First-principles data

According to r²SCAN+rVV10, C11H11N3O2S (space group P-1) has an elastic constant (C24) of -0.5 GPa, an elastic constant (C25) of 1.2 GPa, an elastic constant (C26) of -3.8 GPa, an elastic constant (C34) of 0.1 GPa, an elastic constant (C35) of 3.0 GPa and an elastic constant (C36) of 1.9 GPa. According to DFT (r2SCAN), La₄Si₇ (lanthanum silicide) (space group C222₁) has an elastic constant (C44) of 51.4 GPa, an elastic constant (C55) of 32.2 GPa and an elastic constant (C66) of 44.6 GPa. At the DFT (r2SCAN) level, intermetallic Y₂CoRhAl₄ (space group Amm2) shows an elastic constant (C11) of 157 GPa, an elastic constant (C12) of 90.4 GPa, an elastic constant (C13) of 62.9 GPa, an elastic constant (C22) of 180 GPa, an elastic constant (C23) of 66.4 GPa and an elastic constant (C33) of 113 GPa. At the r²SCAN+rVV10 level, HgRb₂STe (space group P2₁/m) shows an elastic constant (C46) of -2.1 GPa. According to r²SCAN+rVV10, CrSnS₃ (chromium tin sulfide) (space group R3̄) has an elastic constant (C15) of 0.9 GPa. According to r²SCAN+U, CeTa₃O₉ (cerium tantalum oxide) (space group C2/m) has an elastic constant (C11) of 368 GPa, an elastic constant (C12) of 55.2 GPa, an elastic constant (C13) of 167 GPa, an elastic constant (C22) of 431 GPa, an elastic constant (C23) of 109 GPa and an elastic constant (C33) of 345 GPa. At the DFT (r2SCAN) level, intermetallic Zr₄IrZn₃ (space group Pmmm) shows an elastic constant (C44) of 22.8 GPa, an elastic constant (C55) of 67.3 GPa and an elastic constant (C66) of 70.6 GPa. At the DFT (r2SCAN) level, intermetallic VNiPt (space group Pmmm) shows an elastic constant (C44) of 152 GPa, an elastic constant (C55) of 70.4 GPa and an elastic constant (C66) of 154 GPa.